DFT results

Calculations on Hf replacing Sc (HfSc) in MgScRhIn$_3$ (Pmma) (1-in-4 replacement) with DFT-HSE06 yield a ΔE$_{sub}$ of 1.18 eV.
Calculations on Ca substituting for Rb in Rb2KCoH6 (Fm-3m) (1 in 8) with DFT-PBEsol yield a ΔE$_{sub}$ of 0.22 eV.
Calculations on La replacing Ca (LaCa) (site 2 of 2) in Ca$_3$As$_2$P (P$\bar{6}$2m) (1-in-18 replacement) with DFT-PBEsol yield a ΔE$_{sub}$ of -0.41 eV.
With DFT-r2SCAN, we obtain for Ni replacing Mn (NiMn) in Hf$_2$Mn$_3$Fe (R$\bar{3}$m) (1-in-12 replacement) (remark: doubtful) a ΔE$_{sub}$ of -1.44 eV.
Calculations on vanadium replacing Mo in Cr3Si-type Mo$_3$Pt (1-in-24 replacement) with DFT-PBEsol yield a ΔE$_{sub}$ of -0.43 eV.
With DFT-PBEsol, we obtain for Ce replacing vanadium (Ce$_{\mathrm{V}}$) in lanthanum vanadium trioxide (LaVO$_3$) (Pnma) (1-in-8 replacement) (remark: not the ground state; doubtful) a ΔE$_{sub}$ of -0.13 eV.
Calculations on Ba substituting for Rb in Rb2VF4 (I4/mmm) (1 in 8) with DFT-HSE06 (remark: doubtful: it includes the strain energy of another functional's geometry) yield a ΔE$_{sub}$ of 1.00 eV.
With PET-OMat-S (machine-learned potential), we obtain for In replacing Pd (InPd) in B2 MnPd (1-in-16 replacement) (remark: not the ground state) a ΔE$_{sub}$ of 0.98 eV.